With HISS, we obtain for substitutional F on the O site in baddeleyite-type HfO2 (oxygen site having 3 hafnium neighbours, mean distance 2.08 Å, excess of spin-up over spin-down worth 1 μB at charge 0 and 0 μB at charge -1) (remark: a lower electronic state was found; such barriers missed their lab check, and real ones can be far lower) a classical barrier for electron capture at charge state 0 (configuration-coordinate diagram) of 0.13 eV and an electron capture barrier from Marcus theory (initial charge state 0) of 0.13 eV. With HISS, we obtain for interstitial Ti in diamond cubic Si (Fd-3m) (net spin 3 μB at charge +1 and 2 μB at charge 0) (remark: this level is far from its measurements; such barriers missed their lab check, and real ones can be far lower) a classical barrier for electron capture at charge state +1 (configuration-coordinate diagram) of 0.00 eV and an electron capture barrier from Marcus theory (initial charge state +1) of 0.00 eV. Calculations on Hg on Ga's site in beta-Ga2O3 (C2/m) (on the Ga site with 6 O neighbours at a mean 2.00 Å, net spin 2 μB at charge +1 and 1 μB at charge 0) with HISS (remark: the host also self-traps holes; such barriers missed their lab check, and real ones can be far lower) yield a classical hole-capture energy barrier from the crossing of the configuration-coordinate curves, initial charge 0 of 0.13 eV and a Marcus barrier for hole capture in charge state 0 of 0.10 eV. With DD-r2SCAN, we obtain for substitutional Bi on the In site in bixbyite In2O3 (Ia-3, no. 206) (indium site having 6 oxygen neighbours, mean distance 2.19 Å, excess of spin-up over spin-down worth 1 μB at charge +1 and 0 μB at charge 0) (remark: from an extrapolated curve; such barriers missed their lab check, and real ones can be far lower) a classical barrier for electron capture at charge state +1 (configuration-coordinate diagram) of 0.09 eV. With HISS, we obtain for substitutional N on the O site in α-quartz SiO2 (P3_221, no. 154) (μ_tot(q = +1) = 2 μB, μ_tot(q = 0) = 1 μB) (remark: such barriers missed their lab check, and real ones can be far lower) a classical hole-capture energy barrier from the crossing of the configuration-coordinate curves, initial charge 0 of 0.03 eV and a Marcus barrier for hole capture in charge state 0 of 0.02 eV. With r2SCAN, we obtain for substitutional W on the Ga site in InGaZnO4 (P2/m, no. 10) (no cation disorder, net spin moment per supercell 0 μB in charge state +3 and 1 μB in charge state +2) (remark: such barriers missed their lab check, and real ones can be far lower) a classical hole-capture energy barrier from the crossing of the configuration-coordinate curves, initial charge +2 of 0.07 eV. Calculations on substitutional Cd on the Si site in zinc-blende Si0.5Ge0.5 (alloy with ordered site occupancy, spin-only moment 1 μ_B at charge state -1, 0 μ_B at charge state -2) with DD-r2SCAN (remark: from an extrapolated curve; such barriers missed their lab check, and real ones can be far lower) yield a classical barrier for electron capture at charge state -1 (configuration-coordinate diagram) of 0.28 eV. With HISS, we obtain for substitutional W on the Ga site in wurtzite GaN (P6_3mc, no. 186) (μ_tot(q = +2) = 1 μB, μ_tot(q = +1) = 2 μB) (remark: such barriers missed their lab check, and real ones can be far lower) a classical barrier for electron capture at charge state +2 (configuration-coordinate diagram) of 0.58 eV, an electron capture barrier from Marcus theory (initial charge state +2) of 0.51 eV and a Marcus barrier for hole capture in charge state +1 of 0.71 eV. With r2SCAN, we obtain for substitutional Sb on the N site in β-Si3N4 (on N bonded to 3 Si at 1.74 Å on average, magnetization 1 μB per cell at charge -1 and 0 μB per cell at charge -2, not the lowest-energy form at charge -2) (remark: it has rearranged away from the named sites; one charge is never the lowest (negative U); such barriers missed their lab check, and real ones can be far lower) a classical barrier for electron capture at charge state -1 (configuration-coordinate diagram) of 0.03 eV, an electron capture barrier from Marcus theory (initial charge state -1) of 0.04 eV and a Marcus barrier for hole capture in charge state -2 of 1.09 eV. Calculations on interstitial C in 4H-SiC (P63mc) (net spin 2 μB at charge 0 and 1 μB at charge -1, in a metastable form at charge 0) with HISS (remark: such barriers missed their lab check, and real ones can be far lower) yield a classical barrier for electron capture at charge state 0 (configuration-coordinate diagram) of 0.01 eV, an electron capture barrier from Marcus theory (initial charge state 0) of 0.02 eV and a Marcus barrier for hole capture in charge state -1 of 0.73 eV. With HISS, we obtain for substitutional Ag on the Ti site in rutile TiO2 (P4_2/mnm, no. 136) (μ_tot(q = -2) = 1 μB, μ_tot(q = -3) = 0 μB) (remark: depends on the cell's size; such barriers missed their lab check, and real ones can be far lower) a classical barrier for electron capture at charge state -2 (configuration-coordinate diagram) of 0.19 eV and an electron capture barrier from Marcus theory (initial charge state -2) of 0.17 eV. With HSE06, we obtain for Sn on Ge's site next to interstitial H in diamond-cubic Ge (Fd-3m) (net spin 0 μB at charge +1 and 1 μB at charge 0, in a metastable form at charge 0) (remark: one charge is never the lowest (negative U); the pair isn't bound at some charges; depends on the cell's size; from an extrapolated curve; such barriers missed their lab check, and real ones can be far lower) a classical barrier for electron capture at charge state +1 (configuration-coordinate diagram) of 0.09 eV and an electron capture barrier from Marcus theory (initial charge state +1) of 0.05 eV. Calculations on F in an interstitial position in monoclinic ZrO2 (total magnetization (μB): 1 for q = 0, 0 for q = -1, metastable minimum for q = 0) with HSE06 (remark: such barriers missed their lab check, and real ones can be far lower) yield a classical barrier for electron capture at charge state 0 (configuration-coordinate diagram) of 0.89 eV. With r2SCAN, we obtain for a native O interstitial in α-Al2O3 (μ_tot(q = -1) = 1 μB, μ_tot(q = -2) = 0 μB) (remark: one charge is never the lowest (negative U); the carrier changes its orbital on the way; such barriers missed their lab check, and real ones can be far lower) a classical barrier for electron capture at charge state -1 (configuration-coordinate diagram) of 0.14 eV, an electron capture barrier from Marcus theory (initial charge state -1) of 0.19 eV and a Marcus barrier for hole capture in charge state -2 of 0.03 eV.